Computed values

At the LC-ωPBE-D3(BJ)/SMD//B3LYP-D4 level, the reaction Si(CH2SiH3)(OH)2-NHSiH3 + HF + H3PO4 (aq, Si-N cleavage, SiCN cluster model) (3 additional explicit water molecules, 1 M preassociated etchant, associative pathway) (remark: this method missed its lab check; the change with temperature is unreliable; ωB97M-V's Si-N barriers are far below those from measured etch rates) shows a base-10 logarithm of the per-bond Eyring rate in s⁻¹ at 80 °C and a pre-associated etchant concentration of 1 mol L⁻¹ of 4.1 and a base-10 logarithm of the per-bond Eyring rate in s⁻¹ at 160 °C and a pre-associated etchant concentration of 1 mol L⁻¹ of 3.7.
At the ωB97M-V/C-PCM//B3LYP-D4 level, the oxidative attack of Br2 on the Al–As bond of the Al(OH)2(H2O)–AsH2 cluster model of AlAs in water (1 M etchant, +3 explicit H2O, multi-step oxidation) (remark: this method missed its lab check; the change with temperature is unreliable; rough, as its top isn't a saddle; the metal has fewer neighbors than in many solids, so may react far more easily than its film; the metal may hold too few waters; ωB97M-V's barriers on metals are below measured ones) shows a log10 k (Eyring, per bond, k in s⁻¹, 80 °C, 1 M etchant) of 10.7.
According to LC-ωPBE-D3(BJ)/SMD//B3LYP-D4, the aqueous cleavage of the B-O bond of B(OH)2-OSi(OH)3 (a cluster model of borosilicate glass) by water (6 further explicit waters, in pure water, associative path) (remark: this method missed its lab check; the change with temperature is unreliable) has a decadic logarithm of the Eyring–Polanyi rate per bond in s⁻¹ at 80 °C in neat water of 5.4 and a decadic logarithm of the Eyring–Polanyi rate per bond in s⁻¹ at 160 °C in neat water of 4.9.
According to r2SCAN-D4/SMD//B3LYP-D4, the aqueous cleavage of the Si-O bond of Si(OH)3-OAs(OH)2 (a cluster model of arsenic-doped oxide) by H3PO4 with H3O⁺ (3 additional explicit water molecules, 1 M preassociated etchant, associative pathway) (remark: this method missed its lab check; the change with temperature is unreliable) has a base-10 logarithm of the per-bond Eyring rate in s⁻¹ at 80 °C and a pre-associated etchant concentration of 1 mol L⁻¹ of 3.7 and a base-10 logarithm of the per-bond Eyring rate in s⁻¹ at 160 °C and a pre-associated etchant concentration of 1 mol L⁻¹ of 3.4.
According to r2SCAN-D4/SMD//B3LYP-D4, the reaction of H3PO4(aq) with the low-k SiOCH model cluster Si(CH3)F2-OSiH3 that cleaves the Si–O bond (explicit solvation by 3 further H2O, 1 mol dm⁻³ etchant, by an associative mechanism) (remark: this method missed its lab check; the change with temperature is unreliable) has a log10 k (Eyring, per bond, k in s⁻¹, 80 °C, 1 M etchant) of 2.6 and a log10 k (Eyring, per bond, k in s⁻¹, 160 °C, 1 M etchant) of 2.5.
According to LC-ωPBE-D3(BJ)/SMD//B3LYP-D4, the aqueous oxidation of the Si-H bond of Si-H on the dimer of a nine-atom cage cut from Si(100) and capped with H (a cluster model of silicon) by ClO⁻ (1 M etchant, +3 explicit H2O, multi-step oxidation) (remark: this method missed its lab check; the change with temperature is unreliable; only the oxidant's O transfer was searched, and its Cl transfer may be much faster) has a log10 k (Eyring, per bond, k in s⁻¹, 80 °C, 1 M etchant) of -5.8.
According to PBE0-D3(BJ)/SMD//B3LYP-D4, cleavage of the In-O bond of an In(OH)2(H2O)-OSn(OH)3 model cluster (oxide of In, Ga, Zn or Sn, e.g. IGZO, ITO) by HF in water (plus 3 explicit H2O, etchant conc. 1 M, route beginning with attachment of the incoming group to the metal) (remark: this method missed its lab check; the change with temperature is unreliable; the metal has fewer neighbors than in many solids, so may react far more easily than its film; the metal may hold too few waters; ωB97M-V's barriers on metals are below measured ones; forms with a further bridge, which can be much lower, were left out) has a log10 k (Eyring, per bond, k in s⁻¹, 80 °C, 1 M etchant) of 6.8.
At the ωB97M-V/C-PCM//B3LYP-D4 level, aqueous Al-P scission with OH⁻ as the etching species (Al(OH)2(H2O)-PH2 cluster for AlP) (hydrolytic pathway, 1 M etchant, 3 added explicit waters) (remark: this method missed its lab check; the change with temperature is unreliable; the metal has fewer neighbors than in many solids, so may react far more easily than its film; the metal may hold too few waters; ωB97M-V's barriers on metals are below measured ones) shows a log10 k (Eyring, per bond, k in s⁻¹, 80 °C, 1 M etchant) of 7.5.
According to LC-ωPBE-D3(BJ)/SMD//B3LYP-D4, Si-Ge bond oxidation by H2O2 + NH3 in water (SiGe, cluster model Si(OH)3-GeH3) (1 mol dm⁻³ preassociated etchant, 3 further water molecules treated explicitly, oxidation in more than one elementary step) (remark: this method missed its lab check; the change with temperature is unreliable; ωB97M-V's barriers for Ge and SiGe are far above those from measured etch rates) has a base-10 logarithm of the per-bond Eyring rate in s⁻¹ at 80 °C and a pre-associated etchant concentration of 1 mol L⁻¹ of -0.9.
At the r2SCAN-D4/SMD//B3LYP-D4 level, SiGe oxide etching by aqueous HF plus H3O⁺ (cluster Ge(OH)F2-OSiH3, Ge-O bond broken) (3 additional explicit water molecules, 1 M preassociated etchant, associative pathway) (remark: this method missed its lab check; the change with temperature is unreliable) shows a base-10 logarithm of the per-bond Eyring rate in s⁻¹ at 80 °C and a pre-associated etchant concentration of 1 mol L⁻¹ of 6.5.
According to PBE0-D3(BJ)/SMD//B3LYP-D4, wet-chemical oxidation by aqueous ClO⁻ of the Ge-H bond in GeH2(GeH3)-H (cluster model for germanium) (+3 explicit H2O, 1 M etchant, 1-step oxidation) (remark: this method missed its lab check; the change with temperature is unreliable; B3LYP-D4 and ωB97M-V disagree, so the saddle may be misplaced; only the oxidant's O transfer was searched, and its Cl transfer may be much faster; ωB97M-V's barriers for Ge and SiGe are far above those from measured etch rates) has a log10 k (Eyring, per bond, k in s⁻¹, 80 °C, 1 M etchant) of -4.3.
At the LC-ωPBE-D3(BJ)/SMD//B3LYP-D4 level, F⁻ attack cleaving the Si-O bond of Si(CH2CH2CF3)(CH3)2-OSiH3, a cluster model of a silylated oxide or low-k film, in water (explicit solvation by 3 further H2O, 1 mol dm⁻³ etchant, by an associative mechanism) (remark: this method missed its lab check; the change with temperature is unreliable) shows a log10 k (Eyring, per bond, k in s⁻¹, 80 °C, 1 M etchant) of -3.2.